First-principles data

W3MoO12 in P4, neutral W vacancy (site 3 of 3), 32-atom cell | PBEsol0 (remark: doubtful) | net spin moment of the cell: 2 μB
hexagonal ReB₂ | DFT (r2SCAN) (remark: doubtful: it includes the strain energy of another functional's geometry) | formation energy: -0.5 eV per atom
HfNbO4 in P4/mmm | DFT (PBE) | density of states within about 0.2 eV of the Fermi level: 0.781 states/eV per atom
HfTiSi₂ in P2₁/m, (1 1 0) facet, 15.1 Å film | DFT (PBEsol) | density of states within about 0.2 eV of the Fermi level: 0.576 states/eV per atom
PbI₂ in P6₃mc, 2D form, 2 layers | PBEsol+D3(BJ) | ionization energy: 6.3 eV
In₄GaSb₅ in I4̄m2 | MACE-MPA-0 (machine-learned potential) | lowest optical phonon at the zone centre (negative if imaginary): 36.78 cm⁻¹
GaAlTe2 in P3m1, sheet, 2 layers | PBE+D3 | calculated band gap: 1.2 eV
GaAlSb₂ in Cm | DFT (PBEsol) | lowest optical phonon at the zone centre (negative if imaginary): 49.24 cm⁻¹